Calculations on an ordered monolayer of the thiol C11H24S (R-SH → RS* + H*, R = undecyl, H* on a surface anion) on clean alpha-Al2O3 (0001) (coverage 2.56 molecules nm⁻², 1 per surface cell) with rev-vdW-DF2 (remark: this kind of calculation missed its lab check; such changes were mostly too negative) yield a Φ_coated − Φ_uncoated (step in E_vac at zero band bending) of 0.21 eV.
Calculations on an ordered monolayer of the phosphonic acid C10H6F17O3P (R-PO(OH)2 → RPO3* + H2, R = 1H,1H,2H,2H-perfluorodecyl) on (110) face of bare molybdenum (coverage 3.58 molecules nm⁻², 1 per surface cell) with optB88-vdW on rev-vdW-DF2 geometries (remark: this kind of calculation missed its lab check; such changes were mostly too negative; noisy by about 0.05 eV) yield a ΔWF upon coating of -0.07 eV.
Calculations on an ordered monolayer of the amine C6H7N (R-NH2 → RNH2*, R = phenyl) on bare Cu(111) (5.21 molecules per nm², 2 per cell) with optB88-vdW on rev-vdW-DF2 geometries (remark: this kind of calculation missed its lab check; such changes were mostly too negative; noisy by about 0.05 eV; not every molecule is bonded to the surface) yield a ΔWF upon coating of -1.08 eV.
Calculations on an ordered monolayer of the sulfonic acid C6H6O3S (R-SO3H → RSO3* + H*, R = phenyl, H* on a surface anion) on clean Cu2O(111) (coverage 4.84 molecules nm⁻², 3 per surface cell) with r2SCAN+rVV10 on rev-vdW-DF2 geometries (remark: this kind of calculation missed its lab check; such changes were mostly too negative; a non-stoichiometric surface may be more stable; not every molecule is bonded to the surface; protons moved, so the layer isn't quite the equation's product; includes a rearrangement of the surface) yield a Φ_coated − Φ_uncoated (step in E_vac at zero band bending) of -2.15 eV.